Calculated properties

* ruthenium on the Al sublattice at the Σ3 (111)[11̄0] symmetric tilt grain boundary in NiAl with the CsCl structure, areal solute density 3.52 atoms/nm²: PBEsol + Landauer transport (remark: the same calculation in r2SCAN missed its lab check on pure metals' clean boundaries; may not be converged) solute-induced increase in specific grain boundary resistance 0.212 fΩ m², areal resistance 0.891 fΩ m², average probability of electron reflection 49.1 %, Landauer conductance per unit area 0.5513 ×10¹⁵ S/m²
* Ru substituting for Al at the Σ11 (113)[1-10] symmetric tilt grain boundary in L12 Al3Sc, 0.9 solute atoms per nm²: r²SCAN + Landauer transport (remark: this method missed its lab check on pure metals' clean boundaries; the solute hardly binds there; the solute's site lies off the boundary plane; may not be converged) solute-induced increase in specific grain boundary resistance -0.020 fΩ m², areal resistance 1.72 fΩ m², average probability of electron reflection 49.6 %, Landauer conductance per unit area 0.2881 ×10¹⁵ S/m²
* solute C at the Σ11 (332) [11̄0] symmetric tilt boundary of a bcc W bicrystal, interstitial site, solute coverage 4.25 atoms/nm²: PBEsol + spin-orbit coupling + Landauer transport (remark: the same calculation in r2SCAN missed its lab check on pure metals' clean boundaries; the functionals differ widely on the added resistance; may not be converged) solute-induced increase in specific grain boundary resistance -0.25 fΩ m², areal resistance 1.71 fΩ m², average probability of electron reflection 57.4 %, Landauer conductance per unit area 0.3351 ×10¹⁵ S/m²
* Zn at the Σ7(321)[1̄11] symmetric tilt GB in fcc Cu, substitutional solute on the Cu site, 4.18 atoms nm⁻²: r²SCAN + Landauer transport (remark: this method missed its lab check on pure metals' clean boundaries; may not be converged) solute-induced increase in specific grain boundary resistance -0.024 fΩ m², areal resistance 0.133 fΩ m², average probability of electron reflection 13.2 %, Landauer conductance per unit area 0.9934 ×10¹⁵ S/m²